DFT results

tetragonal K2MgH4(001)/cubic ZnS(110) stack
functional: r²SCAN+rVV10 with HSE06 band edges
valence-band edge of K2MgH4 above that of ZnS: 0.248 eV
conduction-band edge of K2MgH4 above that of ZnS: 1.45 eV

tetragonal CuGaS2(110) covered by cubic Cs2PbCl6(110)
functional: r²SCAN+rVV10
separation work: 0.652 J m-2
d_min (film–substrate): 2.19 Å
interfacial dipole shift: 1.10 eV

monoclinic ZrO2(11-1)/cubic Li2Te(110) stack
functional: r²SCAN+rVV10 with HSE06 band edges
valence-band edge of ZrO2 above that of Li2Te: -2.74 eV
conduction-band edge of ZrO2 above that of Li2Te: -0.461 eV

rhombohedral Ti2O3(0001) on a cubic ZnTe(111)A substrate, coincidence cell 2
functional: r²SCAN+rVV10 with HSE06 band edges
remark: this method failed a lab check: a barrier's change between two metals on one substrate
Schottky barrier height for electrons: 0.594 eV
Schottky barrier height for holes: 1.44 eV

Pnna GeAsSe(001) on Fm-3m SrO(100)
functional: r²SCAN+rVV10 with HSE06 band edges
valence-band edge of GeAsSe above that of SrO: -0.822 eV
conduction-band edge of GeAsSe above that of SrO: -3.32 eV

P-3m1 Hf2N2S(01-11) on P2/c Lu2WO6(001)
functional: r²SCAN+rVV10
separation work: 1.99 J m-2
d_min (film–substrate): 1.91 Å
interfacial dipole shift: 0.759 eV

tetragonal CdAs2(110) covered by hexagonal Ru(0001), coincidence cell 2
functional: r²SCAN+rVV10
d_min (film–substrate): 2.39 Å
interfacial dipole shift: 1.09 eV

sillenite-type Bi12SiO20(110)/cubic ZnSe(110) stack
functional: r²SCAN+rVV10 with HSE06 band edges
valence-band edge of Bi12SiO20 above that of ZnSe: -0.833 eV
conduction-band edge of Bi12SiO20 above that of ZnSe: 0.195 eV

rhombohedral Bi2Se3(0001) covered by orthorhombic Ru2Si(100)
functional: r²SCAN+rVV10
d_min (film–substrate): 2.45 Å
interfacial dipole shift: -0.597 eV

hexagonal GdInO3(10-10) covered by cubic PbSe(100)
functional: r²SCAN+rVV10
separation work: 1.20 J m-2
d_min (film–substrate): 2.34 Å
interfacial dipole shift: 0.873 eV

zinc-blende BN(100) covered by cubic SrO(100)
functional: r²SCAN+rVV10
separation work: 3.76 J m-2
d_min (film–substrate): 1.46 Å
interfacial dipole shift: -4.75 eV

In0.8125Al0.1875Sb/In0.625Al0.375Sb on InSb(001)
functional: HSE06 with spin–orbit coupling
conduction-band edge of In0.625Al0.375Sb above that of In0.8125Al0.1875Sb: 0.192 eV
valence-band edge of In0.8125Al0.1875Sb above that of In0.625Al0.375Sb: 0.0275 eV
theoretical band gap Eg of In0.8125Al0.1875Sb: 0.309 eV
theoretical band gap Eg of In0.625Al0.375Sb: 0.528 eV

tetragonal HgCdTe2(112) [zincblende (110)]/trigonal HfS2(0001) stack
functional: r²SCAN+rVV10 with HSE06 band edges
valence-band edge of HgCdTe2 above that of HfS2: 1.52 eV
conduction-band edge of HgCdTe2 above that of HfS2: 0.105 eV

orthorhombic CuSe2(101) on a tetragonal InGaAs2(100) [zincblende (110)] substrate, coincidence cell 2
functional: r²SCAN+rVV10 with HSE06 band edges
remark: this method failed a lab check: a barrier's change between two metals on one substrate
Schottky barrier height for electrons: 0.204 eV
Schottky barrier height for holes: 0.355 eV

2D heterostructure WS2/PtSeTe
functional: r²SCAN+rVV10 with HSE06 band edges
conduction-band edge of WS2 above that of PtSeTe: -0.0415 eV

Os(0001)/1L PdS2 junction
functional: r²SCAN+rVV10 with HSE06 band edges
remark: the sheet didn't stay whole; this method failed a lab check: a barrier's change between two contacts, against spectra
Schottky barrier height for electrons: 0.522 eV
Schottky barrier height for holes: 1.71 eV